Simulation summary

An O atom (bonded to 2 In and 2 Zn; 3.69 Å from the defect) at an O vacancy (charge +2; the missing O was bonded to 2 In, 1 Ga and 1 Zn; nearest metals Zn at 2.5 Å, In at 2.5 Å, Ga at 2.7 Å, In at 2.8 Å and Zn at 3.1 Å) in InGaZnO4 in the amorphous phase was studied in LAK on r2SCAN geometries (remark: such values missed their lab check; a learned potential made the glass), where its C_Q (e²qQ/h) of ¹⁷O equals -2.80 MHz.